Task: estimate the r2SCAN result for YZrAs in I4/mmm.
Answer: 11 component of the elastic stiffness tensor in Voigt notation 145 GPa, 12 component of the elastic stiffness tensor in Voigt notation 89.7 GPa, 13 component of the elastic stiffness tensor in Voigt notation 47.2 GPa, 33 component of the elastic stiffness tensor in Voigt notation 175 GPa, 44 component of the elastic stiffness tensor in Voigt notation 61.2 GPa and 66 component of the elastic stiffness tensor in Voigt notation 67.0 GPa

Task: estimate the r2SCAN+rVV10 result for RbScIn$_2$Br$_6$ in R$\bar{3}$, rhombohedral.
Answer: basal-plane hole effective mass 2.2 mₑ and m$_h$* (∥ c) 11 mₑ

Task: estimate the r2SCAN result for Ba$_2$Gd(BO$_3$)$_2$Cl in P2$_1$/m, monoclinic.
Answer: EFG tensor eigenvalue V$_{zz}$ for Gd -2.86 ×10²¹ V/m², η$_Q$(Gd) 0.01, size of the Gd NMR quadrupolar coupling C$_Q$ 87.9 MHz, highest zero-field quadrupole resonance frequency of the Gd nuclei 44.0 MHz, EFG tensor eigenvalue V$_{zz}$ for Cl -1.41 ×10²¹ V/m² and η$_Q$(Cl) 0.72

Task: estimate the r2SCAN+U+rVV10 result for ScCrCl$_6$ in C2, monoclinic.
Answer: fully spin-polarised energy range at the top of the valence band 0.29 eV and energy of the other spin channel's band edge above the conduction band minimum 0.82 eV

Q: What does r2SCAN give for Mg$_3$Cu in Pnma, orthorhombic?
A: The average net Bader charge per Mg atom is 1.32 e and the average net Bader charge per Cu atom is -3.95 e.

Task: estimate the r2SCAN result for RhIrPt$_6$ in P4/mmm, tetragonal.
Answer: density of electronic states at ε$_F$ 1.60 per eV per atom

Task: estimate the r2SCAN result for Mg$_8$Pt$_2$Ga in C2/m, monoclinic.
Answer: hyperbolic spectral bandwidth Δ(ħω) 0.00 eV and average imaginary part of the interband relative permittivity (800–2500 nm) 52

Task: estimate the r2SCAN result for Y$_6$RhS$_4$ in Cmcm, orthorhombic.
Answer: enthalpy of formation -1.8 eV atom⁻¹

Q: What does r2SCAN+U+rVV10 give for K$_4$Ti$_4$OBr$_{12}$ in C2/m, monoclinic?
A: The 4p orbital population per Br atom (occupied states) is 5.5 and the DOS-weighted average of E − E$_{VBM}$ over occupied Br 4p states is -3.14 eV.

Task: estimate the r2SCAN result for Pt$_5$Ga in Cmmm, orthorhombic.
Answer: average imaginary part of the interband relative permittivity (800–2500 nm) 55

Q: What does r2SCAN+rVV10 give for KSbS$_2$ in C2/c, monoclinic?
A: The linear pressure coefficient of E$_g$ is -99.6 meV/GPa, the calculated volumetric deformation potential of the energy gap is 1.87 eV, the calculated direct band gap deformation potential ∂E$_g$,dir/∂ln V is 2.30 eV and the incompressibility K is 18.8 GPa.

Q: What does r2SCAN give for LiPa8S17 in C2/m?
A: The density of electronic states at ε$_F$ is 0.42 per eV per atom.

Q: What does r2SCAN give for Sr$_2$Si (distrontium silicide) in P6$_3$/mmc, hexagonal?
A: The real part of the relative permittivity at 633 nm is 9.8 and the optical dielectric constant (imaginary part, 633 nm) is 18.

Q: What does r2SCAN+rVV10 give for Na2PbCdTe4 in I-4?
A: The energy above the hull (EAH) is 159 meV atom⁻¹, the cohesive energy of the solid is 2.62 eV atom⁻¹, the calculated density is 4.80 g/cc and the formation energy with SOC is -0.519 eV atom⁻¹.

Task: estimate the r2SCAN result for RbCd$_2$F$_5$ in Immm, orthorhombic.
Answer: energy above the hull (EAH) 29 meV atom⁻¹, cohesive energy of the solid 3.51 eV atom⁻¹ and calculated density 5.57 g/cc

Task: estimate the r2SCAN result for Ni4Rh2Pt3 in C2/m.
Answer: average net Bader charge per Ni atom 0.33 e, average net Bader charge per Rh atom 0.03 e and average net Bader charge per Pt atom -0.45 e